Calculations on BaHN in I4mm, No. 107 with DFT-r2SCAN yield a static ε_r of 18.

Calculations on Zn2PAt in I-42d with DFT-PBEsol (remark: doubtful) yield a static ε_r of 14.

Calculations on MgLa2TiO6 in C2/m, No. 12 with DFT-r2SCAN yield a static ε_r of 35. In the lab, La(Mg0.5Ti0.5)O3 (alloy, P21/c) shows a static permittivity of 27 (ceramic, at microwave frequency, sol-gel derived).

With DFT-r2SCAN, we obtain for NaLuO2 in P6_3/mmc, No. 194 (uniaxial [1-100] strain of -2%) a static ε_r of 13.

Calculations on Na2TlBiI3Br3 in P1, No. 1 with DFT-PBEsol yield a static ε_r of 13.

With DFT-r2SCAN, we obtain for Li2AcGaSe3S in Cm, No. 8 a static ε_r of 13.

Calculations on 15R-SiC in R3m (at 5 GPa) with DFT-PBEsol yield a static ε_r of 11. As measured, SiC (15R, R3m) at ambient pressure has a static permittivity of 9.66 (in the basal plane, 300 K).

With DFT-r2SCAN, we obtain for Sr3CaZn2N3Cl3 in Cm, No. 8 a static ε_r of 11.